Computed values

We ran DFT-PBE on HfZrW2Nb2 in Imm2 and found that its density of states within about 0.2 eV of the Fermi level is 0.905 states/eV per atom. When SnGeTe2 in R-3m, rhombohedral (+3.6% (0001) biaxial strain, out-of-plane dimension fixed) is calculated with DFT-PBEsol (remark: without LO-TO splitting), the highest zone-center phonon frequency is 126 cm-1. When MnFePtNi9 in P4mm (+2.4% shear strain between [110] and [001]) is calculated with DFT-PBE, the mean distance to the nearest neighbour is 2.494 Å, the shortest distance from Mn to its first shell of neighbours is 2.505 Å and the longest distance from Mn to its first shell of neighbours is 2.558 Å. We ran DFT-r2SCAN on Al2GaScSb4 in P4/mmm, tetragonal and found that its bulk modulus is 62 GPa. We ran PBE0@PBE on Ga5AlP3As3 in Pm (+2.4% biaxial strain in the (010) plane) and found that its computed band gap is 1.94 eV. When cubic CsPbF3 in Pm-3m (-0.5% uniaxial strain along [111]) is calculated with mBJ, the computed smallest direct gap is 3.534 eV. When Ge2Al2Te5 in P-3m1, trigonal (biaxial ε_∥ = +2.4%, (0001) plane) is calculated with DFT (LDA), the energy relative to the unstrained cell is 8.871 meV/atom and the mean in-plane stress, positive in tension is 2.249 GPa. We ran DFT-HSE06 on HfSi3C4 in P3m1, trigonal (P = 6 GPa) and found that its computed smallest direct gap is 1.569 eV. When Cd10SSe9 in Cm (+3% shear strain between [010] and [100]) is calculated with DFT-PBEsol, the computed smallest direct gap is 0.439 eV. We ran DFT-PBE on SrGeMoO6 in P312 (-2.25% biaxial strain in the (11-20) plane) and found that its energy relative to the unstrained cell is 6.027 meV/atom and its mean in-plane stress, positive in tension is -3.018 GPa. When SiGe in P-6m2, hexagonal (ε_[11-20] = -2%, uniaxial) is calculated with DFT-HSE06, the computed smallest direct gap is 1.132 eV. We ran DFT-PBEsol on Sn3Ge3N8 in P-6 (+2% uniaxial strain along [1-100]) (remark: doubtful) and found that its hole mass (harmonic mean over directions) is 1.700 m_e. When AlRhCu in Pmmm, orthorhombic is calculated with DFT-PBE, the bulk modulus is 125 GPa. When Mg4InNbO8 in I-4 is calculated with DFT-PBE, the formation energy is -2.41 eV/atom. We ran DFT-PBE on InTlN2 in P3m1, trigonal (biaxial ε_∥ = +2%, (10-10) plane) and found that its energy relative to the unstrained cell is 7.168 meV/atom and its mean in-plane stress, positive in tension is 3.213 GPa. We ran DFT-PBE on YScInN3 in P3m1 and found that its static dielectric constant is 51.1. We ran MACE-MPA-0 (machine-learned potential) on AlCrTiC in P3m1, trigonal (P3m1 chemical order, 33% hetero-pairs) and found that its shear modulus (Hill average) is 109.1 GPa, its Young's modulus (Hill average) is 269.3 GPa, its highest zone-centre vibration of the computed cell is 595.8 cm⁻¹, its energy relative to the P63mc order is 16.59 meV/atom, its Poisson's ratio (Hill average) is 0.234 and its longitudinal speed of sound in a polycrystal is 8.226 km/s. When Zn5V4 in I4/mmm, tetragonal (biaxial ε_∥ = -0.8%, (001) plane) is calculated with AM05, the density of states within about 0.2 eV of the Fermi level is 0.707 states/eV per atom. When Co2RuNb in Pmm2, orthorhombic (ε_[100] = +0.5%, uniaxial) is calculated with DFT-PBEsol, the volume is 12.5 Å³/atom. When unstrained NiFe (tetrataenite, P4/mmm) is measured, a = 2.533, c = 3.582 Å (X-ray diffraction) and the density is 8.28 g/cm³. We ran DFT-PBEsol on L10 NiFe (ε_[110] = -1%, uniaxial) and found that its lattice constant a is 2.461 Å, its lattice constant c is 3.543 Å, its density is 8.863 g/cm³, its mean distance to the nearest neighbour is 2.461 Å, its shortest distance from Fe to its first shell of neighbours is 2.461 Å and its longest distance from Fe to its first shell of neighbours is 2.493 Å. When PtIr2CoSi4 in Pm is calculated with SevenNet-0 (machine-learned potential), the shear modulus (Hill average) is 47.56 GPa and the Young's modulus (Hill average) is 130.6 GPa. When AlCuCoTi in P4mm, tetragonal (ε_[100] = -0.5%, uniaxial) is calculated with DFT-PBEsol, the lattice constant c is 6.442 Å, the density is 6.484 g/cm³, the mean distance to the nearest neighbour is 2.493 Å, the shortest distance from Cu to its first shell of neighbours is 2.530 Å, the longest distance from Cu to its first shell of neighbours is 3.048 Å and the mean transverse strain is 0.167 %. We ran DFT-PBEsol on CuAg2Ir3 in P3m1, trigonal and found that its density of states within about 0.4 eV of the Fermi level is 0.889 states/eV per atom. We ran PBE0 on LiSbTi2S6 in R3, rhombohedral (remark: doubtful: the k-points may have missed a band edge, or a crossing of bands) and found that its computed band gap is 1.71 eV.